DFT results

Crystal & Space group & System & Method & Remark & E$_f$ [eV] \\
\hline
Mg$_2$RhIn$_3$ & Pmma & neutral Mg$_{\mathrm{i}}$ center, 24-atom supercell, referenced to the pure elements & TM & doubtful: it includes the strain energy of another functional's geometry & 1.14 \\
Sn$_8$Ge$_2$S$_9$Se & P1 & neutral S$_{\mathrm{Sn}}$ center (site 5 of 8), 40-atom supercell, referenced to the pure elements & rMS-RPBEl & doubtful: it includes the strain energy of another functional's geometry & 1.83 \\
AlSeO$_4$F & P-1 & neutral V$_{\mathrm{O}}$ center (site 1 of 4), 28-atom supercell, referenced to the pure elements & LDA & doubtful: it includes the strain energy of another functional's geometry & 1.13 \\
Hf$_2$CoNi$_2$Si$_4$ & P3m1 & neutral V$_{\mathrm{Ni}}$ center (7-fold site), 36-atom supercell, referenced to the pure elements & PBEsol & - & 1.89 \\
NbMoPt14 & P4/mmm & neutral Pt vacancy (site 4 of 5), 32-atom cell, from the pure elements & r2SCAN+SOC & doubtful: it includes the strain energy of another functional's geometry & 1.20 \\
Hf3Ta2C5 & C2/m & neutral C vacancy (site 2 of 3), 30-atom cell, from the pure elements & PET-MAD-S 1.6 (machine-learned potential) & - & 1.15 \\
Hf$_7$C$_3$ & R-3m & neutral V$_{\mathrm{Hf}}$ center (site 1 of 4), supercell of 30 atoms, under hafnium-rich conditions & PBEsol & - & 3.05 \\
MgZrGa$_2$ & P4/mmm & neutral Mg$_{\mathrm{Ga}}$ center, 32-atom supercell, referenced to the pure elements & r²SCAN & - & 0.70 \\
Mg$_3$Y$_3$CuGe$_2$ & P-62m & neutral H$_{\mathrm{i}}$ center, 27-atom supercell, referenced to the pure elements & PET-OMat-S (machine-learned potential) & - & -0.38 \\
Mg$_6$ZnIn$_2$ & P-62m & neutral V$_{\mathrm{Mg}}$ center (12-fold site), 27-atom supercell, referenced to the pure elements & vdW-DF2 & doubtful: it includes the strain energy of another functional's geometry & 0.26 \\
ZrNbTe$_4$ & C2/m & neutral Zr$_{\mathrm{Nb}}$ center, 36-atom supercell, referenced to the pure elements & HSE06+D3(BJ) & doubtful: it includes the strain energy of another functional's geometry & -2.00 \\
Zn$_7$S$_5$Te$_2$ & Cm & neutral V$_{\mathrm{Zn}}$ center (site 3 of 7), 28-atom supercell, referenced to the pure elements & PET-OMat-S (machine-learned potential) & - & 2.67 \\
LaIrSbO & P4/nmm & neutral Sb$_{\mathrm{Ir}}$ center, 32-atom supercell, referenced to the pure elements & PET-MAD-S 1.6 (machine-learned potential) & - & 2.51 \\
In$_4$Al$_2$P$_5$Sb & P1 & neutral V$_{\mathrm{In}}$ center (site 3 of 4), 48-atom supercell, referenced to the pure elements & r²SCAN & doubtful & 4.62 \\
BaAg$_2$F$_8$ & I422 & neutral V$_{\mathrm{Ag}}$ center, 33-atom supercell, referenced to the pure elements & HSE06 & doubtful & 7.20 \\
In$_5$AlNP$_5$ & Cm & neutral V$_{\mathrm{In}}$ center (site 1 of 5), 24-atom supercell, referenced to the pure elements & LDA & doubtful: it includes the strain energy of another functional's geometry & 4.44 \\
Pd$_9$Ni$_2$Te & P4/mmm & neutral Te$_{\mathrm{Pd}}$ center (site 4 of 4), 24-atom supercell, referenced to the pure elements & MACE-MPA-0 (machine-learned potential) & - & -0.70 \\
HfZrGe$_2$ & R-3m & neutral V$_{\mathrm{Hf}}$ center, 52-atom supercell, referenced to the pure elements & PET-MAD-S 1.6 (machine-learned potential) & - & 3.19 \\
Mg$_4$AlNbO$_8$ & F-43m & neutral V$_{\mathrm{Nb}}$ center, 56-atom supercell, referenced to the pure elements & r2SCAN+rVV10 & - & 18.28 \\
GaAl$_7$P$_8$ & P3m1 & neutral Al$_{\mathrm{P}}$ center (site 3 of 8), 48-atom supercell, referenced to the pure elements & SevenNet-l3i5 (machine-learned potential) & - & 3.38 \\
ZrV$_4$W & F-43m & neutral vanadium on the Zr site, 24-atom supercell, referenced to the pure elements & PET-MAD-S 1.6 (machine-learned potential) & - & 0.18 \\
ZnO & P3m1 & neutral V$_{\mathrm{Zn}}$ center (site 1 of 6), supercell of 36 atoms, under oxygen-rich conditions & MACE-MPA-0 (machine-learned potential) & - & 1.40 \\
Y3Pt2Zn9 & C2/m & neutral Zn vacancy (9-fold site), 28-atom cell, from the pure elements & PBEsol & doubtful: it relaxed to a cell whose proportions differ from the given one's by over 8% & 1.17 \\
Sr3Cu2Sn7 & P2/m & neutral Sr vacancy (next to 4 Cu and 10 Sn), 24-atom cell, from the pure elements & PET-MAD-S 1.6 (machine-learned potential) & - & 3.01 \\
CaPt2 & P63/mmc & neutral Ca-on-Pt antisite (site 1 of 2), 36-atom cell, Pt-rich & HSE06 & doubtful: it includes the strain energy of another functional's geometry & 3.40 \\
Ba$_4$SrAu$_2$O$_8$ & I4/mmm & neutral Ba$_{\mathrm{i}}$ center, 30-atom supercell, referenced to the pure elements & MACE-MPA-0 (machine-learned potential) & - & -0.53 \\
GaAl$_3$As$_4$ & R3m & neutral V$_{\mathrm{Al}}$ center (site 2 of 6), 48-atom supercell, referenced to the pure elements & r2SCAN+rVV10 & - & 4.56 \\
In$_2$Ga$_3$P$_2$Sb$_3$ & Cm & neutral V$_{\mathrm{P}}$ center (next to 3 Ga and 1 In), 30-atom supercell, referenced to the pure elements & LDA & doubtful: it includes the strain energy of another functional's geometry & 2.22 \\
TaNb$_2$SiC$_4$ & P3m1 & neutral V$_{\mathrm{Ta}}$ center, 32-atom supercell, referenced to the pure elements & r²SCAN & - & 4.02 \\
Mg2YCu9 & C2/m & neutral Mg vacancy, 36-atom cell, from the pure elements & r2SCAN+SOC & doubtful: it includes the strain energy of another functional's geometry & 1.89 \\
Cr$_2$CoB$_2$ & P4/mbm & neutral V$_{\mathrm{B}}$ center, 40-atom supercell, referenced to the pure elements & MACE-MPA-0 (machine-learned potential) & - & 2.26 \\
TaNb$_3$C$_2$ & Pmn2$_1$ & neutral V$_{\mathrm{C}}$ center (next to 4 Nb and 2 Ta), 24-atom supercell, referenced to the pure elements & PET-OMat-S (machine-learned potential) & - & 2.78 \\